r2SCAN meta-GGA predicts that ScZrSnC (P6_3mc) has a mean net atomic charge of Sc from Bader analysis of 1.60 e, a mean net atomic charge of Zr from Bader analysis of 1.65 e, a mean net atomic charge of Sn from Bader analysis of -1.03 e and a mean net atomic charge of C from Bader analysis of -2.23 e.
r2SCAN meta-GGA gives MgRhPdSn (F-43m) a mean net atomic charge of Mg from Bader analysis of 1.62 e, a mean net atomic charge of Rh from Bader analysis of -1.13 e, a mean net atomic charge of Pd from Bader analysis of -0.91 e and a mean net atomic charge of Sn from Bader analysis of 0.43 e.
r2SCAN meta-GGA gives Zr2Ti4Co3N3 (C2/c) a mean net atomic charge of Zr from Bader analysis of 1.62 e, a mean net atomic charge of Ti from Bader analysis of 1.48 e, a mean net atomic charge of Co from Bader analysis of -1.21 e and a mean net atomic charge of N from Bader analysis of -1.84 e.
r2SCAN+rVV10 predicts that C17H13BrO2Se (P-1) has a mean net atomic charge of C from Bader analysis of 0.00 e, a mean net atomic charge of H from Bader analysis of 0.08 e, a mean net atomic charge of O from Bader analysis of -1.12 e, a mean net atomic charge of Se from Bader analysis of 1.27 e and a mean net atomic charge of Br from Bader analysis of -0.09 e.